DFT results

DFT-PBEsol run on B5N4Sb (I-4) finished: hole effective mass mh* harmonically averaged over directions = 0.839 m_0, GH = 207.7 GPa, Young's modulus (Voigt–Reuss–Hill average) = 485.6 GPa, stiffness matrix element C11 = 504.8 GPa, stiffness matrix element C12 = 75.96 GPa
r²SCAN-L run on CdSc₂O₄ (No. 160) finished: hole effective mass mh* harmonically averaged over directions = 1.603 m_0
DFT-PBEsol run on InNaLi₂I₄ (No. 10) finished: hole effective mass mh* harmonically averaged over directions = 0.661 m_0, GH = 9.15 GPa, Young's modulus (Voigt–Reuss–Hill average) = 23.76 GPa, Hill-averaged Poisson ratio = 0.298, speed of sound (longitudinal, polycrystalline) = 2.689 km/s
SG4 run on BaSr3Cl4F4 (I4mm) (remark: doubtful) finished: hole effective mass mh* harmonically averaged over directions = 1.211 m_0
DFT (r2SCAN) run on TaSn₂ScO₆ (No. 38) finished: hole effective mass mh* harmonically averaged over directions = 0.601 m_0, GH = 41.13 GPa, Young's modulus (Voigt–Reuss–Hill average) = 109.5 GPa, Hill-averaged Poisson ratio = 0.331, speed of sound (longitudinal, polycrystalline) = 4.934 km/s
r²SCAN+D3(BJ)-ATM run on NbLaCa₂O₆ (No. 12) finished: hole effective mass mh* harmonically averaged over directions = 2.221 m_0, largest normal-mode wavenumber at the simulation cell's Brillouin-zone center = 759.3 cm⁻¹
HLE16 run on AlGeTe (No. 166) finished: hole effective mass mh* harmonically averaged over directions = 0.363 m_0
DFT-PBEsol run on ordered Ga₀.₂Al₀.₈As (No. 119) finished: hole effective mass mh* harmonically averaged over directions = 0.203 m_0, GH = 40.26 GPa, Young's modulus (Voigt–Reuss–Hill average) = 101.7 GPa, Hill-averaged Poisson ratio = 0.263, HV (empirical estimate) = 6.079 GPa
LMBJ run on BaSrAuAs (F-43m) finished: hole effective mass mh* harmonically averaged over directions = 0.271 m_0
r²SCAN+rVV10 run on Pb₃Cl₃I₂Br (No. 146) finished: hole effective mass mh* harmonically averaged over directions = 0.961 m_0, largest normal-mode wavenumber at the simulation cell's Brillouin-zone center = 157.6 cm⁻¹, ΔE_mix vs. P3m1 PbClI and P3m1 PbClBr = 2.151 meV atom⁻¹
DFT (r2SCAN) run on CaLa2O4 (Fd-3m) finished: hole effective mass mh* harmonically averaged over directions = 2.378 m_0
WC run on Pt₃KCsSe₄ (No. 42) finished: hole effective mass mh* harmonically averaged over directions = 0.759 m_0
BEEF-vdW run on ordered Mg₀.₂₅Cd₀.₇₅Se₀.₂₅Te₀.₇₅ (No. 38) finished: hole effective mass mh* harmonically averaged over directions = 0.232 m_0
PBEsol+U run on NbBiO₄ (No. 60) finished: hole effective mass mh* harmonically averaged over directions = 1.054 m_0
DFT (r2SCAN) run on KCuF2 (I-42d) finished: hole effective mass mh* harmonically averaged over directions = 5.302 m_0
LDA (VWN) run on BaHfF6 (R-3m) (remark: doubtful) finished: hole effective mass mh* harmonically averaged over directions = 3.671 m_0
DFT-PBEsol run on Pb4SeS2Te (C2/m) (remark: doubtful) finished: hole effective mass mh* harmonically averaged over directions = 0.105 m_0
TASK run on MgRb₂SiO₄ (No. 121) (remark: doubtful) finished: hole effective mass mh* harmonically averaged over directions = 8.923 m_0
r²SCAN+D3(BJ) run on HfRb₂FBr₅ (No. 107) (remark: doubtful) finished: hole effective mass mh* harmonically averaged over directions = 0.963 m_0
r²SCAN+D4 run on CuKCs₄O₂Te (No. 123) (remark: doubtful) finished: hole effective mass mh* harmonically averaged over directions = 2.334 m_0
DFT (r2SCAN) run on Zn₃TeN₄ (No. 121) finished: hole effective mass mh* harmonically averaged over directions = 0.263 m_0
TPSS run on BeGePAs (No. 9) finished: hole effective mass mh* harmonically averaged over directions = 0.229 m_0
DFT (r2SCAN) run on WSrCa₂O₆ (No. 12) (remark: doubtful) finished: hole effective mass mh* harmonically averaged over directions = 2.908 m_0
r²SCAN+D4 run on ordered KNa₀.₅Li₀.₅Te₀.₇₅Se₀.₂₅ (No. 42) (remark: doubtful) finished: hole effective mass mh* harmonically averaged over directions = 0.814 m_0
DFT (r2SCAN) run on ordered Al₂STe₀.₅Se₁.₅ (No. 1) finished: hole effective mass mh* harmonically averaged over directions = 1.195 m_0, largest normal-mode wavenumber at the simulation cell's Brillouin-zone center = 488.7 cm⁻¹, ΔE_mix vs. Imm2 Al₂SSe₂ and Imm2 Al₂STe₂ = 11.18 meV atom⁻¹
DFT (r2SCAN) run on TaScCa₂O₆ (No. 148) finished: hole effective mass mh* harmonically averaged over directions = 0.757 m_0
SCAN+rVV10 run on Au₂BeBr₄ (No. 121) finished: hole effective mass mh* harmonically averaged over directions = 0.731 m_0
r²SCAN+SOC run on SnSrF₆ (No. 148) (remark: doubtful) finished: hole effective mass mh* harmonically averaged over directions = 6.610 m_0
AK13 run on Al₂S₂Te (No. 109) finished: hole effective mass mh* harmonically averaged over directions = 3.067 m_0
DFT (r2SCAN) run on ordered Sc₀.₄Al₀.₆N (No. 44) (remark: doubtful) finished: hole effective mass mh* harmonically averaged over directions = 4.388 m_0
DFT (r2SCAN) run on PbMgAsP (No. 24) finished: hole effective mass mh* harmonically averaged over directions = 0.143 m_0
DFT (r2SCAN) run on ScY₂Li₃S₃Te₃ (No. 157) finished: hole effective mass mh* harmonically averaged over directions = 0.387 m_0, largest normal-mode wavenumber at the simulation cell's Brillouin-zone center = 381.0 cm⁻¹, ΔE_mix vs. P3m1 LiYSTe and P3m1 LiScSTe = 5.272 meV atom⁻¹